compound & system & functional & remark & result \\
\hline
Si(100)-(2×1), with one H on each dimer atom & etch step (*Si)2SiBr2 + HBr(g) → (*Si)SiBr3 + *SiH (HBr breaking the Si-Si back bond; once the site has reacted with 1 HBr), 1.18 nm² cell & transition-state theory on r2SCAN+rVV10 & this method missed its lab check on barriers & base-10 logarithm of the reaction rate in s⁻¹ per unoccupied site, starting from the gaseous reactant at 1 Torr and 25 °C -16.8; base-10 logarithm of the reaction rate in s⁻¹ per unoccupied site, starting from the gaseous reactant at 1 Torr and 250 °C -8.3; base-10 logarithm of the reaction rate in s⁻¹ per unoccupied site, starting from the gaseous reactant at 1 Torr and 600 °C -3.7; log₁₀ of the surface reaction rate constant k (s⁻¹) from the adsorbed state at 25 °C -9.9; log₁₀ of the surface reaction rate constant k (s⁻¹) from the adsorbed state at 250 °C -0.6 \\
rutile TiO2 & (111) film strained 50% of the way to the lattice of WO2, space group C2/c, the ideal rutile cell's axes a ≤ b & r2SCAN+rVV10 & this method missed its lab check; r2SCAN+rVV10 missed a lab check of how strain shifts anatase's soft mode; undoped rutile TiO2 comes out much too soft & soft-mode frequency (E ∥ a) 105 cm⁻¹; soft phonon frequency for polarization along b 105 cm⁻¹; soft-mode frequency along the c axis 87 cm⁻¹; soft-mode fraction of the ionic dielectric constant along a 0.27; b-axis soft-mode contribution normalized to the b-axis ionic dielectric constant 0.27; soft-mode share of the c-axis lattice permittivity 0.40 \\
Pca2_1 ZrO₂ (101) slab in vacuum (12 cation layers) & P ∥ c, 3 H₂O(ads) per face and 1 H⁺ transferred (+ face → − face) per 37 Å² cell & r2SCAN+rVV10 & not checked against measurements & mean M–(μ_2-O) bond distance on the face with positive bound charge 2.01 angstrom; mean Bader charge of 2-coordinate oxygen at the positively polarised face -1.28 e; mean M–(μ_3-O) bond distance on the face with positive bound charge 2.12 angstrom; mean Bader charge of 3-coordinate oxygen at the positively polarised face -1.33 e; average cation–OH bond length for 1-fold coordinated OH on the positive polar surface 2.11 angstrom; mean Bader charge of OH ligands bound to 1 cation on the face at the positive end of the polarization -0.71 e \\
dissociation of adsorbed HCN into CH* and N* on Si-terminated NbSi₂(101̄2) & - & harmonic transition-state theory on r2SCAN+rVV10//rev-vdW-DF2 & the same calculation in rev-vdW-DF2 missed its lab check on barriers; the surface itself rearranges; the barrier may be far too high, as the path may not begin at the reactant's lowest pose & log10(k_rev/s⁻¹) at 300 °C, per site at unit coverages -2.6 \\
gaseous Rh(C5Me5)(CO)2 & name: dicarbonyl(pentamethylcyclopentadienyl)rhodium & binary-encounter-Bethe (BEB) theory on Hartree-Fock orbitals with an ωB97M-V threshold & not checked against measurements; Hartree-Fock's electronic state may differ from DFT's & rate coefficient for ionization by electron impact (Maxwell–Boltzmann distribution, k_BT_e = 2 eV) 1.4e-15 m³/s; rate coefficient for ionization by electron impact (Maxwell–Boltzmann distribution, k_BT_e = 3 eV) 7.8e-15 m³/s; rate coefficient for ionization by electron impact (Maxwell–Boltzmann distribution, k_BT_e = 5 eV) 4.3e-14 m³/s; rate coefficient for ionization by electron impact (Maxwell–Boltzmann distribution, k_BT_e = 10 eV) 2.2e-13 m³/s \\
gas-phase dissociative electron attachment e⁻ + Hf(MeCp)(NMe2)3 → Hf(MeCp)(NMe2)2 + NMe2⁻ & - & r2SCAN-D4//ωB97X-D3(BJ) & not checked against measurements & reaction threshold energy from thermochemistry at 0 K 3.25 eV \\
gaseous CrS3 & name: chromium trisulfide & ωB97M-V//ωB97X-D3(BJ) & spin-contaminated & S 3p contribution to the hole orbital after ionisation without geometry relaxation 64 %; Cr 3d contribution to the hole orbital after ionisation without geometry relaxation 28 %; Cr 4s contribution to the hole orbital after ionisation without geometry relaxation 5 %; r_rms (ionized orbital, vertical ionization) 1.9 angstrom \\
amorphous SiO₂ with 4.1 OH per 100 Å² of surface & reaction O-H* + MoCl5 → O-MoCl4* + HCl at a full inhibitor layer of acetic acid (bound by AcOH + OH* → C2H3O2* + H2O; 3.4 per nm²), less one molecule per cell,, in-plane cell area 1.45 nm², pressure of the gas 10 Pa & transition-state theory on optB88-vdW//r2SCAN+rVV10 & not checked against measurements; one patch of a glass that a learned potential made; the slab has a lower form; with estimated vibrations & log10 of the net rate per site in s⁻¹ at 250 °C, ignoring competing reactions -0.5; log10 of the net rate per site in s⁻¹ at 400 °C, ignoring competing reactions -0.6; log10 of the net rate per site in s⁻¹ at 550 °C, ignoring competing reactions -0.6 \\
gaseous ZrF2(NH2) & name: amidodifluorozirconium & ωB97M-V without VV10//ωB97X-D3(BJ) & - & dipole moment 2.31 D \\
bare (111)-oriented silver surface & ordered monolayer of the phosphonic acid C4H11O3P (R-PO(OH)2 → RPO3H* + ½ H2, R = butyl), coverage 3.47 molecules nm⁻², 1 per surface cell & rev-vdW-DF2 & not checked against measurements & monolayer formation energy per molecule from the uncoated substrate and the vapor (negative values favorable) -1.33 eV; grafting energy per unit area from the vapour onto the ungrafted surface (negative = favourable) -4.6 eV/nm²; work function of the bare surface 4.81 eV \\
amorphous InGaZnO_x (In/Ga/Zn molar ratio 4/2/3) & O atom (bonded to 1 In, 1 Ga and 1 Zn; to 2 In, 1 Ga and 1 Zn without the defect; 2.70 Å from the defect) at an O vacancy holding one H (charge -1; as H on metal; the missing O was bonded to 2 In and 2 Zn; nearest metals In at 2.1 Å, Zn at 2.2 Å, Zn at 2.3 Å, In at 2.4 Å and In at 2.8 Å) & r²SCAN & such values missed their lab check; a learned potential made the glass; it may ionize in a larger cell; metals trap two of the electrons, and in HSE06 such forms are almost never as stable as charge +1 & nuclear quadrupole coupling constant C_Q of ¹⁷O 5.06 MHz; EFG tensor asymmetry 0.23 \\
C54-titanium disilicide & Ti-site Ir (IrTi) & r²SCAN & not checked against measurements & lowest principal value of the force dipole tensor (positive when it dilates the crystal) -6.5 eV; intermediate eigenvalue of the elastic dipole tensor (positive for lattice expansion) -5.5 eV; P_1 (elastic dipole principal values ordered P_1 ≥ P_2 ≥ P_3, positive for dilatation of the crystal) -2.2 eV \\
one Ir atom on free-standing monolayer 1H-WS2 with two neighbouring S vacancies in the upper face & - & rev-vdW-DF2 on r2SCAN+rVV10 geometries & the same calculation in r2SCAN+rVV10 missed its lab check; the highest hop lies on one face, not in the crossing & relative energy of the permeation transition state (reference: isolated atom) -2.08 eV; energy of the penetration transition state referenced to the adatom on the pristine sheet 1.00 eV \\
F_O defect in a-In-Zn-O (In/Zn = 1/5) & E_F = E_C, relative to ½F₂ and ½O₂, O site with Zn neighbors at 1.93, 1.99, 2.04 and 2.07 Å in the pristine host & HISS & a learned potential made the glass; not checked against measurements; one site in one model; in a larger cell the conduction band may take its electrons & formation energy in charge state -1 1.05 eV \\
perovskite SrTiO₃ supercell of 8 formula units with 1 Sr replaced by La and another 1 by Na & most stable configuration found, fully relaxed, C2 symmetry, pseudocubic a ≤ b ≤ c, clamped single-domain values at 0 K & PBEsol & the same calculation in r2SCAN+rVV10 missed its lab check; functionals disagree on whether it's polar; the cell is polar, so this may be a frozen ferroelectric's response; omits the quantum motion that keeps real SrTiO3 non-polar & differential permittivity along c averaged over fields from −1 to +1 MV/cm 255; ΔP_c at 1 MV/cm 22.46 μC/cm²; energy storage density at 1 MV/cm along c 7.37 J/cm³ \\
gas-phase reaction WF5Br → WF5 + Br & - & a collision-limit estimate on ωB97M-V//PBE0-D3(BJ) & not checked against measurements & upper limit of log10 k∞ (k∞ in s⁻¹) at 200 °C -6.8; upper limit of log10 k∞ (k∞ in s⁻¹) at 300 °C -2.5; upper limit of log10 k∞ (k∞ in s⁻¹) at 400 °C 0.4 \\